At the PET-OMat-S (machine-learned potential) level, RbKPtTe2 (Imm2) shows a B$_{0}$ of 22 GPa.
At the MACE-MPA-0 (machine-learned potential) level, Sc$_{6}$Bi$_{3}$SbTe$_{2}$ (C2, no. 5) shows a B$_{0}$ of 60 GPa.
At the PET-MAD-S 1.6 (machine-learned potential) level, the iridium rhodium germanide IrRhGe$_{4}$ (I4$_{1}$/amd, no. 141) shows a B$_{0}$ of 133 GPa.
At the GGA-PBEsol level, the Au-Ag-In compound Au$_{6}$AgIn$_{2}$ (P4$_{2}$/mnm, no. 136) shows a B$_{0}$ of 138 GPa.
At the PET-OMat-S (machine-learned potential) level, the Ag-Sn compound Ag$_{7}$Sn$_{3}$ (C2/m, no. 12) shows a B$_{0}$ of 71 GPa.
At the PET-OMat-S (machine-learned potential) level, the Mg-La-Ag compound Mg$_{4}$La$_{3}$Ag$_{4}$ (Immm, no. 71) shows a B$_{0}$ of 47 GPa.
According to GGA-PBEsol, Mg4Rh8AlSi3 (Pm-3m) has a B$_{0}$ of 193 GPa.
At the GGA-PBEsol level, the calcium yttrium oxide CaYO$_{4}$ (Cm, no. 8) shows a B$_{0}$ of 87 GPa.
According to rVV10, the copper molybdenum chloride Cu$_{2}$MoCl$_{6}$ (R3, no. 146) has a B$_{0}$ of 24 GPa.
At the GGA-PBEsol level, the La-Pt-Au compound LaPtAu$_{3}$ (Imm2, no. 44) shows a B$_{0}$ of 127 GPa.
According to r2SCAN meta-GGA, Ba3SrIn4P4 (I4mm) has a B$_{0}$ of 34 GPa.
At the GGA-PBEsol level, the barium copper oxide Ba$_{3}$Cu$_{2}$O$_{6}$ (I4/mmm, no. 139) shows a B$_{0}$ of 105 GPa.
According to r2SCAN meta-GGA, Mg$_{6}$TeSe$_{5}$ (C2/m, no. 12) has a B$_{0}$ of 62 GPa.
At the PET-OMAD-S (machine-learned potential) level, SrAg2GaSn (Imm2) shows a B$_{0}$ of 57 GPa.
According to MACE-MPA-0 (machine-learned potential), the silver bismuth oxide Ag$_{3}$BiO$_{4}$ (P$\bar{4}$3n, no. 218) has a B$_{0}$ of 81 GPa.
According to EAM (force field), the Ti-Cu compound TiCu$_{8}$ (I4/mmm, no. 139) has a B$_{0}$ of 85 GPa.